First-principles data

With HSE06, we obtain for Ac2MgGeO6 [C2/m] an average volume per atom of 12.2 A^3/atom.

Calculations on Ni3Al4O9 [C2/m] with r2SCAN yield an enthalpy of formation of -2.48 eV atom⁻¹.